DFT results

| Crystal | Symmetry | System | Functional | Remark | Result | experimental value |
|---|---|---|---|---|---|---|
| Al$_{5}$PAs$_{2}$Sb$_{2}$ | Imm2, no. 44 | - | DFT (r2SCAN) | - | cell volume per atom 25 Å³ per atom | - |
| Ag2CdSiS4 | I-42m | - | r2SCAN+SOC | - | cell volume per atom 22 Å³ per atom | - |
| CsLi$_{2}$P | Pmmn, no. 59 | - | DFT (LDA) | - | formation energy per atom -0.6 eV atom⁻¹ | - |
| HfRh$_{2}$Zn | Immm, no. 71 | - | DFT-PBEsol | - | cell volume per atom 15 Å³ per atom | - |
| CeBr$_{2}$I | Cmcm, no. 63 | fixed AcBr$_{2}$I cell | DFT-PBEsol | - | net magnetic moment μ 0.2 Bohr magnetons per atom | - |
| Rb2ZrBr5I | I4mm | - | GW (G0W0 from PBE) | - | calculated band gap 4.4 eV | - |
| Pb$_{6}$STe$_{5}$ | C2/m, no. 12 | - | DFT-PBEsol | doubtful | conduction-band effective mass 0.12 m_e | - |
| TiS$_{3}$ | Cmcm, no. 63 | - | rVV10 | without LO-TO splitting | highest phonon wavenumber at q = 0 (without LO–TO splitting) 529 cm^-1 | TiS3 (type B, P21/m): highest zone-centre phonon = 559 cm⁻¹ (Ag diatomic stretching mode, Raman scattering) |